V2CS [R-3m], neutral C vacancy, 28-atom cell | r²SCAN+D3(BJ) | density of states N(E) averaged over approximately EF ± 0.4 eV 0.602 states/eV per atom
Ti3TaSn2 [P-3m1, No. 164], (10-10) face, 12.1 Å thick film | r²SCAN+SOC | electron work function 4.22 eV
Fr2CuF5 [P4/mmm], O substituting for F (5-fold site), 5% O | r2SCAN (remark: doubtful: the cells may differ in a second way, such as a distortion that only some of them made, so their differences needn't come from the stated change) | a 6.490 Å | length of lattice vector c 4.311 Å | average distance from the impurity site to its closest neighbour 1.747 Å | volume change per atom 0.774 %
CaPd3Au2 [R-3m, No. 166], (0001) face, 14.0 Å thick film | PBEsol | specific surface energy 1.14 J/m²